DFT results

HfO2 with the monoclinic P21/c structure and dual cation substitution by Gd (6.25%) and Ta (6.25%), zero stress, one Hf28Gd2Ta2O64 special quasirandom structure (SQS) by r2SCAN+rVV10 (remark: not checked against measurements) => energy relative to the polar orthorhombic Pca2_1 phase -33.9 meV per formula unit